Calculated properties

| Compound | Symmetry | Case | Theory | Remark | Result |
|---|---|---|---|---|---|
| 4H-SiC(0001) surface whose top silicon atoms each carry one chemisorbed OH | - | O atom (bonded to C and Hf; accepting an H bond from O; one of 4 alike) of intact adsorbed Hf(OMe)4, coverage 1.02 per nm² | r2SCAN on r2SCAN+rVV10 geometries | an idealized termination | atoms-in-molecules (AIM) charge on O in the ground state -1.21 e; atoms-in-molecules (AIM) charge on O with the core vacancy present and its charge counted -0.71 e; screening electrons gained by the adsorbate with the core hole (Bader count, which overstates charge transfer) 0.14; spread of the O 1s initial-state shifts across like atoms (highest minus lowest) 0.44 eV |
| Sr adatom on free-standing graphene with a divacancy having 4 edge C atoms substituted by O | - | - | rev-vdW-DF2 on r2SCAN+rVV10 geometries | the same calculation in r2SCAN+rVV10 missed its lab check; the highest hop lies on one face, not in the crossing | E$_{TS}$ (through-sheet penetration, free atom = 0) -0.67 eV; transition-state energy of through-layer migration, adatom on the pristine layer as reference 0.26 eV |
| otherwise H-terminated Ge(001)-(2×1) | - | reaction SiH2* → Si* + H2(g) (elimination from an adsorbed fragment; the group's H leaves with one of its own H atoms) bridging neighbouring atoms of two dimers in one row (Ge and Ge), 2.56 nm² cell | ωB97M-V//r2SCAN+rVV10 with a CCSD(T) cluster correction | not checked against measurements | ΔE to the non-interacting products (reaction energy) 1.31 eV; reaction energy to the adsorbed products, before desorption 1.29 eV; desorption energy of the volatile product 0.02 eV |
| AlMe2Cl adsorbed on bare AlN(10-10) | - | coverage 1.08 per nm², intact | HSE06-D3//r2SCAN+rVV10 | not checked against measurements; counts from the monomer, though the vapour can be largely dimers; at best metastable, as a reacted form is lower in r2SCAN+rVV10 | binding energy to the surface (negative if bound) -3.73 eV |
| iridium | Fm-3m, #225 | C interstitial at the 60° 1/2⟨110⟩ dislocation, Burgers vector 1/2⟨110⟩, line along ⟨110⟩, glide plane (111), one defect per 8.1 Å of line | r2SCAN on PBEsol geometries | this method missed its lab check in other metals | dislocation binding energy E$_b$ (E$_b$ > 0 means attraction) 1.66 eV |
| monoclinic (P21/c) HfO2 with Al on 12.5% of the cation sites and compensating vacancies on 3.12% of the O sites, with the dopants filling adjacent cation planes in turn, normal to the polar phase's c axis | - | stress-free, Hf28Al4O62 cell | DFT-LDA | not checked against measurements | average high-frequency dielectric constant ε$_∞$ 4.73 |
| m-hafnium dioxide | - | Li$_\text{Hf}$, net spin 1 μB at charge 0 and 0 μB at charge -1 | HSE | - | E(0/−) - E$_{VBM}$ 1.50 eV; E$_{CBM}$ - E(0/−) 4.22 eV |
| gas-phase dissociation 1-C4F8⁺ → CF2CFCF2⁺ + CF3 | - | parent molecule: octafluoro-1-butene | ωB97M-V//ωB97X-D3(BJ) | not checked against measurements | fragmentation energy at 0 K 1.25 eV |
| elementary step CH$_2$NH$_2$* + * → CHNH$_2$* + H* on W(110) | - | - | rev-vdW-DF2 | this method missed its lab check | reaction barrier measured from the adsorbed reactant 0.53 eV |
| the gas-phase dissociative ionization e⁻ + BHCl2 → BHCl⁺ + Cl + 2 e⁻ | - | - | ωB97M-V//ωB97X-D3(BJ) | not checked against measurements | reaction threshold energy from thermochemistry at 0 K 12.73 eV |
| gaseous InMeI2 | - | name: diiodo(methyl)indium | ωB97X-D3(BJ) | - | In partial atomic charge (Hirshfeld) 0.50 e; Hirshfeld charge of the methyl ligand -0.12 e; net charge on each I atom from Hirshfeld population analysis -0.19 e |
| single Ir adatom at a close-packed step of fcc Co(100) | - | - | RPBE | the adatom is metastable, as it's lower once it enters or rearranges the surface | energy at the lower step edge relative to the terrace -0.272 eV |
| molybdenum | Im-3m, #229 | randomly distributed N interstitials, 6.0 per 100 lattice sites | GGA-PBEsol | - | typical spacing from one nitrogen atom to the closest other nitrogen atom 3.94 Å; typical separation of N from its nearest Mo neighbour 1.96 Å; typical spacing from one molybdenum atom to the closest other molybdenum atom 2.64 Å |
| reaction Ru(dmbd)(CO)3* → Ru(CO)3* + dmbd* on Al-terminated RuAl(100) | - | dmbd: 2,3-dimethylbutadiene | rev-vdW-DF2 | this method puts whole depositions too far uphill | ΔE$_{rxn}$ (species adsorbed separately) -2.74 eV |
| germanium–hydrogen bond scission in GeF$_3$-H on reaction with HF$_2$⁻ under aqueous conditions | - | 3 further explicit waters, etchant at 1 mol/L, associative path | DLPNO-CCSD(T)/CBS//B3LYP-D4 plus ωB97M-V/SMD solvation | this method missed its lab check; the change with temperature is unreliable; ωB97M-V's barriers for Ge and SiGe are far above those from measured etch rates | log10 of the pseudo-first-order Eyring rate constant per bond in s⁻¹ at 80 °C and 1 mol/L etchant 2.6 |
| (31-41) twin interface in AlB$_2$-type TiB$_2$ | - | - | r²SCAN | not checked against measurements | excess energy of the grain boundary per unit area 3.617 J/m²; excess volume divided by interface area, δV 0.22 Å |